With r²SCAN, we obtain for KNiIO6 (P312) a highest polar LO phonon frequency of 721 cm-1.